- MgPt2Ga intermetallic (No. 123): r2SCAN meta-GGA energy of formation -0.82 eV/atom
- Ba6SnS8 (Fm-3m): HSE06 hybrid DFT (remark: doubtful: it includes the strain energy of another functional's geometry) energy of formation -1.90 eV/atom
- yttrium magnesium platinum antimonide (Y3MgPt4Sb4) (No. 215): TPSS (remark: doubtful: it includes the strain energy of another functional's geometry) energy of formation -1.02 eV/atom
- SrTiNiAs2 (I-4m2): optB86b-vdW energy of formation -0.91 eV/atom
- Ti2Pt2Au2InAl (No. 115): vdW-DF2 energy of formation -0.54 eV/atom
- Ti3Pt2PdIn2Al (Amm2): AM05 (remark: doubtful: it includes the strain energy of another functional's geometry) energy of formation -0.66 eV/atom
- In2BC2 (No. 139): MS-B86bl energy of formation 0.80 eV/atom
- Cu3Ga intermetallic (No. 225): r2SCAN meta-GGA energy of formation -0.09 eV/atom
- AuAg3 intermetallic (No. 194): DFT (PBEsol) energy of formation -0.03 eV/atom
- ZrPtZn intermetallic (No. 189): DFT (PBEsol) energy of formation -0.83 eV/atom
- cesium magnesium arsenide (CsMg4As3) (No. 123): TPSS (remark: doubtful: it includes the strain energy of another functional's geometry) energy of formation -0.71 eV/atom
- ScSb3Se3Te3 (No. 6): rVV10 energy of formation -0.48 eV/atom
- Mg4Bi2AsPO12 (No. 38): DFT-LDA (remark: doubtful: it includes the strain energy of another functional's geometry) energy of formation -2.44 eV/atom
- barium iridium palladium oxide (BaIrPdO6) (No. 149): LAK (remark: doubtful: it includes the strain energy of another functional's geometry) energy of formation -1.36 eV/atom
- Ag2CuAl6 (P-3m1): PET-OMAD-S (machine-learned potential) energy of formation -0.07 eV/atom
- MgZr2Al intermetallic (No. 123): HSE06 hybrid DFT energy of formation -0.20 eV/atom
- copper cadmium oxide (Cu2CdO4) (No. 141): r2SCAN meta-GGA energy of formation -0.79 eV/atom
- platinum gallium silicide (PtGaSi) (No. 216): HSE06 hybrid DFT (remark: doubtful: it includes the strain energy of another functional's geometry) energy of formation -0.61 eV/atom
- Be3RuTi4 intermetallic (No. 229): DFT (PBEsol) energy of formation -0.26 eV/atom
- Ti3MoRu2 intermetallic (No. 65): HSE06 hybrid DFT (remark: doubtful: it includes the strain energy of another functional's geometry) energy of formation -0.66 eV/atom
- scandium zinc silicide (Sc2ZnSi2) (No. 127): DFT (PBEsol) energy of formation -0.74 eV/atom
- Co7Au intermetallic (No. 225): HSE06 hybrid DFT energy of formation -0.10 eV/atom
- ZrAuGa intermetallic (No. 12): AM05 (remark: doubtful: it includes the strain energy of another functional's geometry) energy of formation -0.62 eV/atom
- GeSi10C (P3m1): DFT (PBEsol) energy of formation 0.17 eV/atom
- GaAl3N2P2 (No. 156): r²SCAN+SOC energy of formation -0.63 eV/atom
- TaPd intermetallic (No. 51): rMS-RPBEl energy of formation -0.29 eV/atom
- CaMgSc4In6 (C2/m): HSE06 hybrid DFT energy of formation -0.38 eV/atom
- sodium radium phosphide (Na4RaP2) (No. 166): r2SCAN meta-GGA energy of formation -0.63 eV/atom
- indium gallium aluminum arsenide (InGa2Al2As5) (No. 119): DFT-LDA energy of formation -0.36 eV/atom
- PdRhIn2 intermetallic (No. 225): OFR2 energy of formation -0.46 eV/atom
- WNi2Au (P4/mmm): r²SCAN+rVV10 energy of formation 0.07 eV/atom
- RbAg2F3 (Immm): DFT (PBEsol) energy of formation -1.45 eV/atom